the gas-phase dissociation RhHCl2 → RhHCl + Cl was studied in CCSD(T)//ωB97X-D3(BJ) (remark: not checked against measurements; a ground state's spin is unsure), where its bond cleavage energy at 0 K equals 2.96 eV.
Within ωB97M-V//ωB97X-D3(BJ), the gas-phase dissociation Ru(PhEt)(C4H6) → Ru(C4H6) + PhEt (PhEt: ethylbenzene, ligand: butadiene) (remark: not checked against measurements) is found to have a bond cleavage energy at 0 K of 3.07 eV.
the loss of NCO from Hf(NCO)4 to give Hf(NCO)3 in the gas phase was studied in PBE0-D3(BJ)//ωB97X-D3(BJ) (remark: not checked against measurements), where its bond cleavage energy at 0 K equals 5.49 eV.
Within PBE0-D3(BJ)//ωB97X-D3(BJ), the gas-phase dissociation GeHMe2Cl → GeMe2Cl + H (remark: not checked against measurements) is found to have a bond cleavage energy at 0 K of 3.39 eV.
the gas-phase dissociation IrO(OH)2 → Ir(OH)2 + O was studied in B2GP-PLYP-D3(BJ)//ωB97X-D3(BJ) (remark: not checked against measurements; includes a large, rough spin-orbit shift; a ground state's spin is unsure), where its bond cleavage energy at 0 K equals 5.08 eV.
Within r2SCAN-D4//ωB97X-D3(BJ), the gas-phase dissociation i-Si4H10 → SiH(SiH3)2 + SiH3 (remark: not checked against measurements) is found to have a bond cleavage energy at 0 K of 2.92 eV.
the gas-phase dissociation BMe3(NH3) → BMe3 + NH3 was studied in ωB97M-V//ωB97X-D3(BJ) (remark: not checked against measurements), where its bond cleavage energy at 0 K equals 0.51 eV.
Within PBE0-D3(BJ)//ωB97X-D3(BJ), the gas-phase dissociation InCl(NMe2)2 → InCl(NMe2) + NMe2 (remark: not checked against measurements) is found to have a bond cleavage energy at 0 K of 1.99 eV.
Within B2GP-PLYP-D3(BJ)//ωB97X-D3(BJ), the gas-phase dissociation Ge2 → Ge + Ge (parent molecule: digermanium) (remark: not checked against measurements; an atom's spin-orbit lowering may be too small) is found to have a bond cleavage energy at 0 K of 2.81 eV.
the gas-phase dissociation BCl3(NHMe2) → BCl2(NHMe2) + Cl was studied in CCSD(T)//ωB97X-D3(BJ) (remark: not checked against measurements), where its bond cleavage energy at 0 K equals 4.96 eV.
the gas-phase dissociation In(SiH3)2 → In(SiH3) + SiH3 was studied in ωB97M-V//ωB97X-D3(BJ) (remark: not checked against measurements), where its bond cleavage energy at 0 K equals 1.30 eV.
the gas-phase dissociation Mo(CF3)F5 → Mo(CF3)F4 + F was studied in B2GP-PLYP-D3(BJ)//ωB97X-D3(BJ) (remark: not checked against measurements), where its bond cleavage energy at 0 K equals 3.48 eV.
Within r2SCAN-D4//ωB97X-D3(BJ), the gas-phase dissociation SiFClBrI → SiFClBr + I (remark: not checked against measurements) is found to have a bond cleavage energy at 0 K of 3.04 eV.
Within CCSD(T)//ωB97X-D3(BJ), the gas-phase dissociation MoEtCl3 → MoEtCl2 + Cl (remark: not checked against measurements) is found to have a bond cleavage energy at 0 K of 3.73 eV.
gas-phase BH2F fragmenting into BH2 and atomic fluorine was studied in r2SCAN-D4//ωB97X-D3(BJ) (remark: not checked against measurements), where its bond cleavage energy at 0 K equals 7.11 eV.
the gas-phase dissociation MeNHNH2 → NH2NHCH2 + H (parent molecule: methylhydrazine) was studied in ωB97M-V//ωB97X-D3(BJ) (remark: not checked against measurements), where its bond cleavage energy at 0 K equals 3.89 eV.